Calculated properties

r2SCAN meta-GGA run on ordered Hf0.5Ti0.5O2 (Pmmm) finished: longest O bond length in the first coordination shell = 2.084 Å
DFT (PBEsol) run on SnSi2O6 (C222) finished: longest O bond length in the first coordination shell = 1.622 Å